First-principles data

With RPBE, we obtain for a (112)-oriented surface of Ni₄PdPt₃ [P4/mmm, tetragonal] a H adsorption energy (RPBE) of -0.35 eV. Calculations on a (112̄4)-oriented surface of LiPdSb [P6₃/mmc, hexagonal] with DFT (r2SCAN) yield an electron work function of 4.20 eV.